{"compound": "ordered Hf0.5Zr0.5O2", "space_group": "Cmmm", "system": "Pd_{Zr} center, with the pure elements as reservoirs", "method": "hybrid DFT (HSE06)", "remark": "a hybrid suits this metal reservoir poorly; not checked against measurements", "defect formation energy with EF halfway between the VBM and CBM [eV]": 9.86, "favored charge state for the Fermi level at the gap center [e]": -2, "formation energy in the 0 charge state with the Fermi level at the valence band maximum [eV]": 10.47, "formation energy in the -1 charge state with the Fermi level at the valence band maximum [eV]": 12.75, "formation energy in the -2 charge state with the Fermi level at the valence band maximum [eV]": 15.21, "formation energy in the -3 charge state with the Fermi level at the valence band maximum [eV]": 19.39}
{"compound": "zircon-type hafnium(IV) silicate", "system": "Ni_{Si} center, with the pure elements as reservoirs", "method": "hybrid DFT (HSE06)", "remark": "a hybrid suits this metal reservoir poorly; not checked against measurements", "defect formation energy with EF halfway between the VBM and CBM [eV]": 6.50, "favored charge state for the Fermi level at the gap center [e]": -2, "formation energy in the +1 charge state with the Fermi level at the valence band maximum [eV]": 8.39, "formation energy in the 0 charge state with the Fermi level at the valence band maximum [eV]": 8.88, "formation energy in the -1 charge state with the Fermi level at the valence band maximum [eV]": 10.16, "formation energy in the -2 charge state with the Fermi level at the valence band maximum [eV]": 13.74}
{"compound": "cubic ordered Mg0.125Zn0.875Se", "space_group": "F-43m", "system": "Pb_{Mg} center, an ordered alloy, with the pure elements as reservoirs", "method": "r2SCAN with HSE06 band edges", "remark": "not checked against measurements", "defect formation energy with EF halfway between the VBM and CBM [eV]": 3.15, "favored charge state for the Fermi level at the gap center [e]": 0.00}
{"compound": "tetragonal ordered In0.5Al0.5P", "space_group": "P-4m2", "system": "N_{i} center, with the pure elements as reservoirs", "method": "hybrid DFT (HSE06)", "remark": "a lower state may be missing; not checked against measurements", "defect formation energy with EF halfway between the VBM and CBM [eV]": 1.89, "favored charge state for the Fermi level at the gap center [e]": -1, "formation energy in the +1 charge state with the Fermi level at the valence band maximum [eV]": 1.67, "formation energy in the 0 charge state with the Fermi level at the valence band maximum [eV]": 2.01, "formation energy in the -1 charge state with the Fermi level at the valence band maximum [eV]": 3.02}
{"compound": "tetragonal ordered Mg0.5Zn0.5Se", "space_group": "P-4m2", "system": "Pd_{Zn} center, an ordered alloy, with the pure elements as reservoirs", "method": "r2SCAN+rVV10 with HSE06 band edges", "remark": "not checked against measurements", "defect formation energy with EF halfway between the VBM and CBM [eV]": 2.59, "favored charge state for the Fermi level at the gap center [e]": 0.00}
{"compound": "rhombohedral Bi3SbTe6", "space_group": "R-3m", "system": "Ru_{i} center, an ordered alloy, with the pure elements as reservoirs", "method": "rev-vdW-DF2 with HSE06 band edges", "remark": "a lower state may be missing; not checked against measurements", "defect formation energy with EF halfway between the VBM and CBM [eV]": 1.69, "favored charge state for the Fermi level at the gap center [e]": 2}
{"compound": "ordered ZnSe₀.₂₅S₀.₇₅", "space_group": "P-43m", "system": "K-on-Zn substitution, an ordered alloy, with the pure elements as reservoirs", "method": "hybrid DFT (HSE06)", "remark": "a lower state may be missing; not checked against measurements", "defect formation energy with EF halfway between the VBM and CBM [eV]": 1.75, "favored charge state for the Fermi level at the gap center [e]": -1, "formation energy in the +1 charge state with the Fermi level at the valence band maximum [eV]": 2.40, "formation energy in the 0 charge state with the Fermi level at the valence band maximum [eV]": 2.79, "formation energy in the -1 charge state with the Fermi level at the valence band maximum [eV]": 3.27}
{"compound": "cubic ordered Ga0.25Al0.75P", "space_group": "P-43m", "system": "Zr_{Ga} center, an ordered alloy, with the pure elements as reservoirs", "method": "rev-vdW-DF2 with HSE06 band edges", "remark": "not checked against measurements", "defect formation energy with EF halfway between the VBM and CBM [eV]": 0.46, "favored charge state for the Fermi level at the gap center [e]": 1}
{"compound": "GaAl7N8", "space_group": "Cm", "system": "Ca on Al's site, an ordered alloy, on the 2a site with 4 N neighbours at a mean 1.90 Å, with the pure elements as reservoirs", "method": "hybrid DFT (HSE06)", "remark": "a lower state may be missing; not checked against measurements", "defect formation energy with EF halfway between the VBM and CBM [eV]": 3.21, "favored charge state for the Fermi level at the gap center [e]": -1, "formation energy in the +1 charge state with the Fermi level at the valence band maximum [eV]": 4.48, "formation energy in the 0 charge state with the Fermi level at the valence band maximum [eV]": 4.88, "formation energy in the -1 charge state with the Fermi level at the valence band maximum [eV]": 5.83}
{"compound": "cubic ordered Mg0.25Zn0.75Se", "space_group": "P-43m", "system": "Ni_{Zn} center, an ordered alloy, with the pure elements as reservoirs", "method": "r2SCAN with HSE06 band edges", "remark": "not checked against measurements", "defect formation energy with EF halfway between the VBM and CBM [eV]": 1.52, "favored charge state for the Fermi level at the gap center [e]": 0.00}
{"compound": "zinc-blende ZnS", "space_group": "F-43m", "system": "Ta_{i} center, with the pure elements as reservoirs", "method": "rev-vdW-DF2 with HSE06 band edges", "remark": "a lower state may be missing; not checked against measurements", "defect formation energy with EF halfway between the VBM and CBM [eV]": 4.45, "favored charge state for the Fermi level at the gap center [e]": 2}
{"compound": "monoclinic BiSbTe3", "space_group": "P2/m", "system": "Be_{Bi} center, an ordered alloy, with the pure elements as reservoirs", "method": "hybrid DFT (HSE06)", "remark": "an unsure finite-size correction; not checked against measurements", "defect formation energy with EF halfway between the VBM and CBM [eV]": 0.30, "favored charge state for the Fermi level at the gap center [e]": -1, "formation energy in the -1 charge state with the Fermi level at the valence band maximum [eV]": 0.62}
{"compound": "ferroelectric lithium metatantalate", "space_group": "R3c", "system": "Fe_{Ta} center, with the pure elements as reservoirs", "method": "r2SCAN with HSE06 band edges", "remark": "not checked against measurements", "defect formation energy with EF halfway between the VBM and CBM [eV]": 6.87, "favored charge state for the Fermi level at the gap center [e]": -2}
{"compound": "ordered AlSb₀.₅As₀.₅", "space_group": "P-4m2", "system": "Bi-on-Al substitution, an ordered alloy, with the pure elements as reservoirs", "method": "r2SCAN+rVV10 with HSE06 band edges", "remark": "not checked against measurements", "defect formation energy with EF halfway between the VBM and CBM [eV]": 1.98, "favored charge state for the Fermi level at the gap center [e]": 0.00}
{"compound": "monoclinic diarsenic triselenide (As2Se3)", "space_group": "C2/m", "system": "Sr_{As} center, on the 4i site with 3 Se neighbours at a mean 2.47 Å, with the pure elements as reservoirs", "method": "r2SCAN+rVV10 with HSE06 band edges", "remark": "not checked against measurements", "defect formation energy with EF halfway between the VBM and CBM [eV]": -3.92, "favored charge state for the Fermi level at the gap center [e]": -1}
{"compound": "orthorhombic diantimony trisulfide", "system": "Cd_{Sb} center, on the 4c site with 6 S neighbours at a mean 2.84 Å, with the pure elements as reservoirs", "method": "hybrid DFT (HSE06)", "remark": "not checked against measurements", "defect formation energy with EF halfway between the VBM and CBM [eV]": -0.50, "favored charge state for the Fermi level at the gap center [e]": -1, "formation energy in the +1 charge state with the Fermi level at the valence band maximum [eV]": -0.59, "formation energy in the -1 charge state with the Fermi level at the valence band maximum [eV]": 0.42}